First-principles data

formula & method & remark & reaction energy relative to isolated adsorbed species, without coadsorbate interactions [eV] \\
\hline
C2(ads) → 2 C(ads) on Rh(100) & optB88-vdW//rev-vdW-DF2 & not checked against measurements & -1.68 \\